First-principles data

We ran HSE06-D3(BJ)//r2SCAN+rVV10 on the reaction O-H* + O-GeH3* → (O)2GeH2* + H2 (later ligand exchange; following O-H* + Ge2H6 → O-GeH3* + GeH4; the grafted Ge is bonded to one O of the surface; GeH3 = germyl) on amorphous SiO2 with an areal OH density of 4.1 groups/nm² (surface supercell of 1.45 nm²) (remark: not checked against measurements; may be largely strain; one patch of a glass that a learned potential made) and found that its reaction energy (to the separated products) is 0.63 eV, its reaction energy (to the adsorbed products, before desorption) is 0.53 eV and its desorption energy of the gaseous product is 0.10 eV.
We ran r2SCAN+rVV10//rev-vdW-DF2 on the reaction Cu(acac)2* + H* → Cu(acac)* + Hacac* on Al/Cu-terminated θ-CuAl2(101) (Hacac: acetylacetone (enol), acac: acetylacetonate) (remark: this method puts whole depositions too far uphill) and found that its reaction energy (each species adsorbed separately) is 0.61 eV.
When the reaction CHCHCHC* → CHCHC* + CH* on Mo/Si-terminated tetragonal MoSi2(110) is calculated with optB88-vdW//rev-vdW-DF2 (remark: not checked against measurements), the reaction energy (each species adsorbed separately) is -0.83 eV.
We ran RPBE//rev-vdW-DF2 on the loss of one F atom from adsorbed Al(CH3)2ClF to the Al/Ru-terminated RuAl(110) surface, leaving Al(CH3)2Cl* and F* (remark: this method puts whole depositions too far uphill; an adsorbate has partly split) and found that its reaction energy (each species adsorbed separately) is 0.07 eV.
When the etch step (*Si)SiCl3 + *Ge-Cl → *Si-*Ge + SiCl4(g), where the two that stay were already bonded before the step (SiCl4 leaving, with a neighbour's Cl; once the site has reacted with 2 HCl) on Cl/Si0.5Ge0.5(100)-(2×1) at a coverage of one Cl on each dimer atom (at the Si initially coordinated to three Cl (2.04, 2.04, 2.04 Å) and one Si (2.38 Å), cleavage of its 2.38 Å bond, 1.22 nm² surface cell) is calculated with r2SCAN+rVV10 (remark: this method missed its lab check on desorption; includes the strain of a crowded layer; may include the relief of strain in an etched pit; one random arrangement of the alloy), the reaction energy (to the separated products) is 0.70 eV and the desorption energy of the gaseous product is 0.12 eV.
When the reaction HfCpCl3* → HfCpCl2* + Cl* on Si-terminated HfSi(210) (axes b < c < a) is calculated with optB88-vdW//rev-vdW-DF2 (remark: this method puts whole depositions too far uphill), the reaction energy (each species adsorbed separately) is -0.34 eV.
We ran RPBE//r2SCAN+rVV10 on the reaction N-Al(NH2)(OiPr)* + NH3 → N-Al(NH2)2* + iPrOH (co-reactant's ligand exchange; following N-H* + AlMe2(OiPr) → N-AlMe(OiPr)* + CH4 and then N-AlMe(OiPr)* + NH3 → N-Al(NH2)(OiPr)* + CH4; the grafted Al is bonded to one N and two NH2 of the surface) on NH2/NH-terminated β-Si3N4(0001) (6.0 and 6.0 nm⁻², respectively) (simulation cell of area 1.50 nm²) (remark: not checked against measurements) and found that its reaction energy (from the separated reactants to the separated products) is 0.31 eV, its reaction energy (from the separated reactants to the separated products, at the best site found) is 0.27 eV, its reaction energy (from the separated reactants to the adsorbed products, before desorption) is 0.22 eV and its desorption energy of the gaseous product is 0.10 eV.
We ran rev-vdW-DF2//r2SCAN+rVV10 on the etch step (*Si)2(*SiH)SiH + OH(g) → (*Si)2(*SiH)Si• + H2O(g) (OH• taking H) on H/Si(100)-(2×1) with H-Si-Si-H dimers (in-plane cell area of 1.18 nm²) (remark: not checked against measurements) and found that its reaction energy (from the separated reactants to the separated products) is -1.93 eV, its reaction energy (from the separated reactants to the adsorbed products, before desorption) is -2.17 eV and its desorption energy of the gaseous product is 0.24 eV.
We ran rev-vdW-DF2 on the reaction HCOOH* → HCOO* + H* on Rh(100) (remark: not checked against measurements) and found that its reaction energy (each species adsorbed separately) is -0.68 eV.
When the reaction Si-CH3 + HBr → Si-Br + CH4 of one molecule with one Si-CH3 bond in OSG (SiCOH) with one methyl group per Si atom (modeled as Si22C22O33H66) (for one 1.85 Å Si–C bond selected for low transition-state energy, attacked Si coordinated by 2 O and 2 C, leaving C by 3 H and 1 Si, at 111°, 111° and 113° to the breaking bond) is calculated with PBE0-D3(BJ) on r2SCAN+rVV10 geometries (remark: the same calculation in r2SCAN+rVV10 missed its lab check on reaction energies; the glass is a bond-switching model), the reaction energy (from the free gas and the empty glass, with the by-product removed to the gas, negative if favourable) is -1.12 eV.
We ran r2SCAN+rVV10//rev-vdW-DF2 on the surface reaction CH3N(CH3)CH2CHN(CH3)CH3_ads → CH3N(CH3)CH2CH_ads + N(CH3)2_ads on NiAl(100), Al termination (remark: not checked against measurements) and found that its reaction energy (each species adsorbed separately) is -1.44 eV.
When CHNH2(ads) → NH2(ads) + CH(ads) on mixed-terminated (Si/Ti) Ti5Si3(0001) is calculated with r2SCAN+rVV10//rev-vdW-DF2 (remark: not checked against measurements; run without spin, with rev-vdW-DF2's change with spin added; the program warned about an electronic state), the reaction energy (each species adsorbed separately) is -1.17 eV.